DFT results

ZrNiGe (P4/nmm), Bi substituting for Ge, 1 in 8 | rMS-RPBEl (remark: doubtful: it includes the strain energy of another functional's geometry) | substitutional energy: 1.75 eV
GeSi6C(11-20) surface (No. 160), 9.2 Å film | BLYP | density of electronic states g(E) within roughly 0.2 eV on either side of the Fermi level: 0.258 states/eV per atom
hexagonal digallium trisulfide, Au substitutional on Ga (AuGa) (site 1 of 2), 1 in 12 | SCAN (remark: doubtful: it includes the strain energy of another functional's geometry) | substitutional energy: 3.16 eV
Ag2HgGeS3Te (Cm), P substituting for Te, 1 in 4 | PBEsol (remark: doubtful: it includes the strain energy of another functional's geometry) | substitutional energy: 0.56 eV